Computed values

- freestanding ZrO₂ membrane with (111) faces and 6 cation layers, derived from the polar oIII polymorph (Pca2_1), polar axis c, 1×2 cell, with 2 × (OH⁻ added on the positive face and H⁺ added on the negative face), doped with 2 Al for Zr and 1 O vacancy per 92 Å² cell, dopants in the middle layers: one-shot HSE06 on r2SCAN+rVV10 orbitals and geometries (remark: not checked against measurements; sensitive to the arrangement of H; the k-mesh can miss a band edge) ionisation energy (polarization's positive face) 7.22 eV, ionisation energy (polarization's negative face) 6.82 eV, electron affinity (polarization's positive face) 1.98 eV, electron affinity (polarization's negative face) 1.58 eV, calculated band gap (counting any surface states) 5.2 eV
- free-standing (2̄01) nanosheet of β-Ga₂O₃ (C2/m) containing 6 layers of cations, indexed on a 12.2 × 3.0 × 5.8 Å cell, 2×1 cell, with 2 × (O added as a peroxide) on each face per 45 Å² cell: r2SCAN+rVV10 (remark: the same calculation in HSE06 missed its lab check; the k-mesh can miss a band edge) ionisation energy (from the bulk band edge, mean of both faces) 9.77 eV
- unsupported 6-cation-layer Hf₀.₅Zr₀.₅O₂ (101) slab cleaved from the tetragonal P42/nmc phase, indexed on a 3.6 × 3.6 × 5.2 Å cell, Hf and Zr in alternate planes, bare, doped with 1 N for O and 1 F for O per 45 Å² cell, dopants in the outermost cation layer: r2SCAN+rVV10 (remark: not checked against measurements; the doped film is only metastable; the k-mesh can miss a band edge) ionisation energy (face near the dopants) 6.85 eV, ionisation energy (far face) 7.10 eV, electron affinity (face near the dopants) 2.53 eV, electron affinity (far face) 2.78 eV, calculated band gap (counting any surface states) 4.3 eV
- freestanding ZrO₂ membrane with (011) faces and 8 cation layers, derived from the polar oIII polymorph (Pca2_1), polar axis c, bare: one-shot HSE06 on r2SCAN+rVV10 orbitals and geometries (remark: this method missed its lab check; it may have no barrier to the lower form; only metastable; the k-mesh can miss a band edge) ionisation energy (from the bulk band edge, polarization's positive face) 6.09 eV, ionisation energy (from the bulk band edge, polarization's negative face) 7.79 eV